Computed values

Q: What does CCSD(T)//ωB97X-D3(BJ) give for gaseous WO2(OMe)2 (name: dimethoxodioxotungsten) (remark: not checked against measurements)?
A: The vertical IE is 10.75 eV, the adiabatic ionization potential is 10.15 eV, the adiabatic electron affinity E$_{ea}$ is 0.85 eV and the first VDE of the corresponding monoanion is 2.02 eV.

Q: What does CCSD(T)//ωB97X-D3(BJ) give for gaseous SnCl2(NMe3) (name: dichloro(trimethylamine)tin) (remark: not checked against measurements)?
A: The vertical IE is 8.88 eV, the adiabatic ionization potential is 8.39 eV, the AEA (anion consists of loosely bound fragments) is 0.60 eV and the vertical detachment energy (VDE) of the anion as a loosely bound fragment complex is 1.90 eV.

Q: What does r²SCAN-D4//ωB97X-D3(BJ) give for gaseous Fe(C2Me2)(CO)4 (name: (2-butyne)tetracarbonyliron) (remark: not checked against measurements; the double hybrid and the other functionals disagree; an electronic state is unsure)?
A: The vertical IE is 8.01 eV.

Task: estimate the ωB97M-V//ωB97X-D3(BJ) result for gaseous Zr(NHtBu)(OMe)3 (name: (tert-butylamido)trimethoxozirconium) (remark: not checked against measurements).
Answer: vertical IE 8.03 eV and adiabatic ionization potential 7.39 eV

Q: What does PBE0-D3(BJ)//ωB97X-D3(BJ) give for gaseous YCl2(NEt2) (name: dichloro(diethylamido)yttrium) (remark: not checked against measurements)?
A: The vertical IE is 7.93 eV, the adiabatic ionization potential is 7.44 eV, the vertical electron affinity is 0.29 eV, the adiabatic electron affinity EA_ad (anion undergoes rearrangement) is 1.02 eV and the vertical detachment energy of the isomerized anion is 1.23 eV.

Task: estimate the CCSD(T)//ωB97X-D3(BJ) result for gaseous Si(OH)(OEt)2 (name: diethoxo(hydroxo)silicon) (remark: not checked against measurements).
Answer: vertical IE 7.59 eV, adiabatic ionization potential 6.03 eV, vertical electron affinity 0.53 eV, adiabatic electron affinity E$_{ea}$ 1.47 eV and first VDE of the corresponding monoanion 2.47 eV

Q: What does CCSD(T)//ωB97X-D3(BJ) give for gaseous BMe2(OCH2CF3) (name: dimethyl(2,2,2-trifluoroethoxy)borane) (remark: not checked against measurements)?
A: The vertical IE is 11.02 eV and the adiabatic ionization potential is 10.06 eV.

Task: estimate the CCSD(T)//ωB97X-D3(BJ) result for gaseous Mo(EtCp) (name: (ethylcyclopentadienyl)molybdenum).
Answer: vertical IE 6.01 eV and adiabatic electron affinity E$_{ea}$ 1.12 eV

Q: What does ωB97M-V//ωB97X-D3(BJ) give for gaseous BMe2(NiPr2) (name: (diisopropylamino)dimethylborane)?
A: The vertical IE is 8.61 eV.

Task: estimate the ωB97M-V//ωB97X-D3(BJ) result for gaseous Mg(OH)(dmap) (name: (1-dimethylamino-2-propoxo)(hydroxo)magnesium) (remark: not checked against measurements).
Answer: vertical IE 8.77 eV and adiabatic ionization energy (AIE) including structural rearrangement of the cation 8.04 eV

Q: What does ωB97M-V//ωB97X-D3(BJ) give for gaseous Co(MeCp)(chd) (name: (1,3-cyclohexadiene)(methylcyclopentadienyl)cobalt) (remark: not checked against measurements; the double hybrid and the other functionals disagree)?
A: The vertical IE is 6.60 eV, the adiabatic ionization potential is 6.15 eV, the adiabatic electron affinity E$_{ea}$ is 0.07 eV and the first VDE of the corresponding monoanion is 0.38 eV.

Task: estimate the CCSD(T)//ωB97X-D3(BJ) result for gaseous MgCpCl (name: chloro(cyclopentadienyl)magnesium) (remark: not checked against measurements).
Answer: vertical IE 9.31 eV, adiabatic ionization potential 8.86 eV, adiabatic electron affinity E$_{ea}$ 0.30 eV and first VDE of the corresponding monoanion 1.16 eV

Task: estimate the CCSD(T)//ωB97X-D3(BJ) result for gaseous PdCpF (name: (cyclopentadienyl)fluoropalladium) (remark: not checked against measurements; a ground state's spin is unsure; spin-contaminated).
Answer: vertical IE 8.18 eV

Task: estimate the r²SCAN-D4//ωB97X-D3(BJ) result for gaseous Mg(iPr)2 (name: diisopropylmagnesium) (remark: not checked against measurements).
Answer: vertical IE 7.07 eV, adiabatic ionization potential 6.69 eV, adiabatic electron affinity E$_{ea}$ 0.45 eV and first VDE of the corresponding monoanion 0.82 eV

Q: What does r²SCAN-D4//ωB97X-D3(BJ) give for gaseous Co(CO)(NO)(thf) (name: carbonyl(nitrosyl)(tetrahydrofuran)cobalt) (remark: not checked against measurements)?
A: The vertical IE is 6.78 eV, the adiabatic ionization potential is 6.77 eV and the AEA (anion consists of loosely bound fragments) is 0.66 eV.

Q: What does CCSD(T)//ωB97X-D3(BJ) give for gaseous P(SiMe3)Cl2 (name: dichloro(trimethylsilyl)phosphine) (remark: not checked against measurements)?
A: The vertical IE is 8.80 eV, the adiabatic ionization potential is 8.21 eV, the adiabatic electron affinity E$_{ea}$ is 1.26 eV and the first VDE of the corresponding monoanion is 3.18 eV.

Task: estimate the PBE0-D3(BJ)//ωB97X-D3(BJ) result for gaseous VO(OEt)3 (name: triethoxooxovanadium) (remark: not checked against measurements).
Answer: vertical IE 9.37 eV, adiabatic ionization potential 9.05 eV, vertical electron affinity 0.34 eV, adiabatic electron affinity E$_{ea}$ 1.41 eV and first VDE of the corresponding monoanion 2.41 eV